Within PBE, the (010) surface of Sn5Sb (Cm) (9.1 Å film) (remark: doubtful) is found to have a mean density of states in a window of roughly ±0.2 eV centred on EF of 0.510 states/eV per atom.

A Te-for-S substitution (TeS) in a sheet of Hf₃Se₅S (1 of 4 replaced) was studied in r2SCAN, where its substitutional energy equals 1.30 eV.

Within PBE, a sheet of SnGeCr2Te6 (remark: doubtful) is found to have an electron affinity of 4.68 eV.

Within PBEsol, ordered Sc₀.₁₂₅Ga₀.₁₂₅Al₀.₇₅N (F-43m) is found to have a density of 3.651 g/cc, a mean distance to the closest neighbouring atom of 1.912 angstrom, a length of lattice vector a of 8.909 angstrom, a mean bond length at the Ga site for 4-fold coordination of 1.971 angstrom and a mean bond length at the Sc site for 4-fold coordination of 2.029 angstrom.